CaTh3As4 [Pm-3m] was studied in DFT-r2SCAN, where its magnetic moment per atom equals 0.00 Bohr magnetons per atom.